Computed values

polar o-phase of Hf<sub>0.5</sub>Zr<sub>0.5</sub>O<sub>2</sub> (Pca2₁), -1% biaxial strain relative to the polar phase's (011) plane, lowest-energy orientation for this phase, one Hf<sub>16</sub>Zr<sub>16</sub>O<sub>64</sub> SQS cell by r2SCAN+rVV10 → effective coordination number of Hf 6.8, mean bond length of Hf 2.127 Å, effective coordination number of Zr 6.8, mean bond length of Zr 2.140 Å, effective coordination number of O 3.4, mean bond length of O 2.132 Å
amorphous In-Ga-Zn-O (In:Ga:Zn = 1:4:1), O atom (neighbours Ga at 1.90 Å (which has 4 O), Ga at 1.91 Å (3 O), In at 2.08 Å (4 O); 2.65 Å from the defect) at an O vacancy holding one H (charge 0; as H on metal; the missing O was bonded to 3 Ga; nearest metals Ga at 1.8 Å, Ga at 2.1 Å, Ga at 2.3 Å, Zn at 2.8 Å and Ga at 3.1 Å) by LAK on r2SCAN geometries (remark: not checked against measurements; a learned potential made the glass; this form is never the stable one in HSE06) → isotropic ¹⁷O hyperfine coupling -62.6 MHz, principal ¹⁷O hyperfine value (smallest in size) -54.4 MHz, principal ¹⁷O hyperfine value (middle in size) -54.6 MHz, principal ¹⁷O hyperfine value (largest in size) -79.0 MHz
substitutional C on an O site near the amorphous HfO<sub>2</sub>/amorphous In<sub>3</sub>GaZn<sub>2</sub>O<sub>8</sub> interface, distance from interface 1 into the amorphous In<sub>3</sub>GaZn<sub>2</sub>O<sub>8</sub>: 0.5 Å by TASK (remark: one site in one model; the glass itself may hold the carrier; includes a wider rearrangement of the stack; the same calculation in HSE06 missed its lab check) → transition level above valence band of amorphous In3GaZn2O8 (+2/-2) 2.04 eV
rutile TiO<sub>2</sub>, complex formed by Al replacing Ti and a H interstitial defect, charge -1, spin 1/2, about C1 symmetry, nucleus: Ti with 6 O at 1.97 to 2.04 Å, with the most spin by r2SCAN on HSE06 geometries (remark: hardly checked against measurements for such a metal; the orbital term is left out, and may be large; in a test radical the isotropic part was over 25% off the all-electron value) → axial ⁴⁷Ti hyperfine coupling b (A∥ = a + 2b) 8.40 MHz
oxygen vacancy near the interface of germanium (001) with GeO<sub>2</sub>, layer: amorphous GeO<sub>2</sub>, distance from interface 1: 4.8 Å, bonded atoms: 2 Ge by HSE06 (remark: one site in one model; this method missed its lab check) → isotropic Ge-73 hyperfine coupling of the atom with the most spin (charge state +1) -658.5 MHz
Y-substituted HfO<sub>2</sub> in the monoclinic P21/c structure (6.25% of cation sites, filled layer by layer in adjacent planes normal to the polar phase's c axis) with charge-balancing vacancies on 1.56% of the O sublattice, σ = 0, Hf<sub>30</sub>Y<sub>2</sub>O<sub>63</sub> supercell by HSE06 on r2SCAN+rVV10 geometries (remark: not checked against measurements) → energy relative to the polar Pca21 phase -63.0 meV per formula unit
hydroxylated (-111) surface of monoclinic ZrO<sub>2</sub> with 4.5 bridging OH groups per nm², surface O atom (bonded to H and Zr, and to In of the adsorbate; 0.4 Å above the adsorbate-free surface's top heavy atom) beside intact adsorbed InMe3, adsorption density 0.75 nm⁻² by r2SCAN on r2SCAN+rVV10 geometries (remark: a bond of the surface opens) → Bader charge of O (ground state) -1.31 e, Bader charge of O (with the core hole, counting its charge) -0.81 e
CdTe (F-43m), Al on Cd's site at the Cd core of the Frank partial of interstitial type, b = 1/3⟨111⟩, ξ = ⟨110⟩, SF plane (111), best core geometry from the search, supercell length 18.5 Å per defect along the line by dielectric-dependent r2SCAN hybrid on r2SCAN geometries (remark: the same calculation in r2SCAN missed its lab check in Si; includes the potential of a charged line, which depends on the cell) → binding energy to the dislocation (positive if they attract, charge +1) 0.56 eV
amorphous Ga-Zn oxide (Ga:Zn = 1:2), O atom (of a hydroxyl; neighbours Ga at 1.90 Å (which has 4 O), Ga at 2.24 Å (5 O), Zn at 2.28 Å (4 O); H at 0.979 Å; 0.98 Å from the defect) at interstitial H (charge +1; as a hydroxyl; nearest metals Ga at 2.4 Å, Zn at 2.5 Å, Zn at 2.5 Å, Zn at 2.7 Å and Zn at 2.7 Å) by LAK ΔSCF on r2SCAN geometries (remark: a learned potential made the glass; includes a lasting rearrangement of the glass; without the cell's charged background, about 0.2 eV higher per unit of positive charge) → core-level O 1s binding-energy shift (relative to its element's mean in the defect-free film) 1.50 eV
H-terminated Si(001)-(2×1) except at the reaction site, reaction Si2Cl6(g) → Si2Cl5* + Cl* (dissociative adsorption) at neighbouring atoms of two dimers in one row (bare Si and bare Si), 2.36 nm² surface cell by transition-state theory on rev-vdW-DF2//r2SCAN+rVV10 (remark: r2SCAN+rVV10 missed its lab check on barriers) → log10 of the rate of crossing the barrier in s⁻¹ (from the gas at 1 Torr, per free site, 400 °C) 3.3, log10 of the rate of crossing the barrier in s⁻¹ (from the gas at 1 Torr, per free site, 600 °C) 2.6, log10 of the rate of crossing the barrier in s⁻¹ (from the gas at 1 Torr, per free site, 800 °C) 2.2, log10 of the rate of crossing the barrier in s⁻¹ (from the gas at 1 Torr, per free site, 1000 °C) 2.0
vacant O site with 2 additional H near the a-HfO<sub>2</sub>/a-SiO<sub>2</sub> interface (model #2), distance from interface 1 into the amorphous HfO<sub>2</sub>: 0.3 Å by HISS (remark: one site in one model; a lower structure may be missing; includes a wider rearrangement of the stack; its depth differs with its charge; not checked against measurements) → binding energy (positive if bound) relative to 2 free H atoms (charge +2 before and after) 4.78 eV
rutile GeO2 (P42/mnm), Cu on Ge's site, charge -2, spin 1/2, about C2h symmetry, nucleus: O with 2 Ge at 1.82 to 1.83 Å and 1 Cu at 1.95 Å, 1.95 Å from the atom with the most spin, mean of 2 alike by r2SCAN on HSE06 geometries (remark: in a test radical the isotropic part was over 25% off the all-electron value) → isotropic ¹⁷O hyperfine coupling a -61.5 MHz, axial ¹⁷O hyperfine coupling b (A∥ = a + 2b) -13.6 MHz